DFT results

Crystal; Space group; Functional; Formation energy from the elements [eV/atom]; experiment
rhombohedral Mo2Mn3Si; R-3m, No. 166; r²SCAN; -0.15; -
orthorhombic Y4CuSn8; Pmm2, No. 25; r²SCAN; -0.58; -
cubic Cs9Fe2Se7; P213, No. 198; r2SCAN+rVV10; -1.21; -
trigonal Ba2(OH)2BrCl; P3m1, No. 156; r²SCAN; -2.27; -
tetragonal RaCe2CoS5; I4/mcm, No. 140; r²SCAN; -2.01; -
LaCeS2F2; P4mm; r²SCAN; -3.41; -
La4PdIn12; Im-3m; r²SCAN; -0.64; -
orthorhombic RbAu2P; Cmcm, No. 63; r2SCAN+rVV10; -0.41; -
orthorhombic Ca3Al5; Cmcm, No. 63; r²SCAN; -0.32; -
ZrTiV4; I-4m2; r²SCAN; 0.09; -
ScRhAl; Pnma; r²SCAN; -0.97; -
monoclinic PdSe2Cl6; C2/c, No. 15; r2SCAN+rVV10; -0.54; -
triclinic C8H14ClN3O4; P-1, No. 2; r2SCAN+rVV10; -0.39; -
rhombohedral Na4Rh3IrS8; R-3m, No. 166; r²SCAN; -0.91; -
cubic lutetium fluoride; Pm-3m, No. 221; r²SCAN; -4.31; LuF3 (orthorhombic, Pnma): formation enthalpy -1701 kJ/mol
Ni2AuTe3; P-3m1; r²SCAN; -0.11; -
Bi6ZnP2O14F2; C2/c; r²SCAN; -1.79; -
trigonal Y2Au7Al12; P-3, No. 147; r²SCAN; -0.55; -
triclinic Tl2TcBrCl6; P1, No. 1; r2SCAN+rVV10; -0.99; -
triclinic AuAlTe2; P1, No. 1; r2SCAN+rVV10; -0.29; -
CaSb3Se6; P21/m; r2SCAN+rVV10; -0.63; -
triclinic C11H12N4O; P-1, No. 2; r2SCAN+rVV10; -0.11; -
orthorhombic YTeCl; Pmmn, No. 59; r2SCAN+rVV10; -2.09; -
orthorhombic BaLaCrTiO6; Pmma, No. 51; r2SCAN+U; -3.28; -
monoclinic Tl3InO3; P21/m, No. 11; r2SCAN+rVV10; -1.13; -
orthorhombic Ba2ScBi2; Ibam, No. 72; r2SCAN+rVV10; -1.01; -
tetragonal VRhPdCu; P4mm, No. 99; r²SCAN; -0.24; -
rhombohedral KAg2VCl6; R3, No. 146; r2SCAN+U+rVV10; -1.26; -
Ag3RuI2Cl6; C2/m; r2SCAN+rVV10; -0.60; -
Ca3Pd2Zn7; R-3m; r²SCAN; -0.42; -
orthorhombic Zr3Ta; Pmmn, No. 59; r²SCAN; 0.12; -
hexagonal BaMgAg3; P63/mmc, No. 194; r²SCAN; -0.16; -